Computed values

GGA-PBE run on thortveitite-type cadmium diarsenate in C2/m, #12, biaxially strained by -0.75% in the (001) plane finished: maximum distance from O to its first-shell neighbors = 1.761 Å, (001) out-of-plane strain = 0.925 %
SCAN run on metallic silver (remark: doubtful) finished: DOS within ~0.2 eV of E_F = 0.257 states/eV per atom
r²SCAN run on ordered AlSe0.75S0.25, two-dimensional structure finished: computed E_gap = 2.29 eV
revPBE run on ScIn3B3 in R3m finished: DOS within ~0.2 eV of E_F = 0.395 states/eV per atom
GGA-PBEsol run on FePd in R-3m, spins ferromagnetic finished: DOS within ~0.4 eV of E_F = 0.926 states/eV per atom, near-E_F spin polarization = -63.02 %, largest on-site spin moment = 2.854 μB [experiment: FePd (CuAuI type, P4/mmm): ordered moment 2.85 μB (for Fe)]
DFT-LDA run on La2Ag4ZnGa in R-3m, #166 finished: formation enthalpy = -0.21 eV/atom
GGA-PBE run on BiVO4 in P-4m2, on the lattice of BiSbO4 finished: DOS within ~0.2 eV of E_F = 0.526 states/eV per atom, near-E_F spin polarization = 50.44 %, largest on-site spin moment = 0.639 μB
GW (G₀W₀@PBE) run on InAl2Sb3 in P3m1, #156 finished: computed minimum vertical band gap = 0.967 eV
DFT-LDA run on GeTaCSn in P3m1 finished: formation enthalpy = 0.38 eV/atom
GGA-PBE run on PbGe3Si2N8 in Pm, #6 finished: cell volume per atom = 12.8 Å^3/atom
GGA-PBEsol run on TiVAl2 in P4/mmm finished: cell volume per atom = 14.8 Å^3/atom
MACE-MPA-0 (machine-learned potential) run on YGa2AlAs4 in Pm, #6 finished: shear modulus (VRH average) = 8.13 GPa, VRH Young's modulus = 23.27 GPa
PBEsol+D3 run on In4SeS3 in P1, +1.5% biaxial strain in the (001) plane finished: computed minimum vertical band gap = 1.400 eV
PET-OMat-S+D3(BJ) (machine-learned potential) run on ordered In0.125Ga0.625Al0.25P in Cm, #8 finished: compression modulus = 80 GPa
GGA-PBEsol run on Ir2CoAl3 in C2/m, #12, uniaxial strain ε = -1.2% along [010] finished: DOS within ~0.4 eV of E_F = 0.323 states/eV per atom, near-E_F spin polarization = 13.74 %, largest on-site spin moment = 0.223 μB, ΔE vs. the undeformed cell = 1.363 meV/atom, stress along the uniaxial loading direction (positive for tension) = -3.037 GPa
GGA-PBEsol run on pyrochlore LHO in Fd-3m, #227 finished: computed E_gap = 4.32 eV [experiment: La2Hf2O7 (Fd-3m): band gap 5.6 eV (film, photoconductivity)]